gamma-lithium aluminate, neutral oxygen self-interstitial, supercell size: 32 atoms, reference: pure elements by DFT-PBE (remark: doubtful: it includes the strain energy of another functional's geometry) => ΔE_f 1.82 eV
rutile titanium dioxide (No. 136) by hybrid DFT (HSE06) => calculated band-gap energy 3.37 eV; vs observed: band gap = 3.0 eV (rutile, bulk)
Zr2BC (R-3m) by PET-OMat-S (machine-learned potential) => lowest q = 0 optical phonon frequency ν_opt (minus sign if imaginary) 178.0 1/cm
Zn₂CdO₃ (No. 156), gallium on the zinc site (site 1 of 2), substitution level 1/8 by DFT-PBEsol (remark: doubtful: it includes the strain energy of another functional's geometry) => ΔE_sub -1.03 eV
magnesium oxide, film with its surfaces parallel to the (0001) planes, ca. 11 Å thick, outermost magnesium exchanged for nickel by MS2 => net spin moment 0.40 μB per atom
Si7C (P-1) by DFT-PBEsol (remark: doubtful: it relaxed to a cell whose proportions differ from the given one's by over 8%) => density of electronic states g(E) within roughly 0.4 eV on either side of the Fermi level 0.103 states/eV per atom
Sn₂CGe (No. 160), (112̄0) surface, thickness t = 5.9 Å by DFT-PBEsol => conduction band minimum below the vacuum level 4.22 eV
GaScO₃ (No. 12), (100) surface, thickness t = 6.3 Å by MACE-MPA-0+D3(BJ) (machine-learned potential) => γ_surf 0.78 J/m2
tetragonal lanthanum dicarbide, (110) surface, thickness t = 11.0 Å by DFT-PBEsol => mean nearest-neighbour distance 1.737 Å, slab thickness between the outermost nuclei 8.325 Å, minimum atomic pair distance r_min 1.290 Å
ZnMgO₂ (No. 160), (112̄0) surface, thickness t = 9.8 Å by DFT-PBE => conduction band minimum below the vacuum level 3.67 eV
PbKP (No. 74) by DFT (r2SCAN) (remark: doubtful: the cell and its end members may not have kept one structure) => ΔE_mix vs. Fd3̄m KPb₂ and Fd3̄m KP₂ -67.61 meV per atom
LaSO (Cmce), (110) surface, 10.7 Å film by HSE06@PBE => ionization potential (IP) 4.24 eV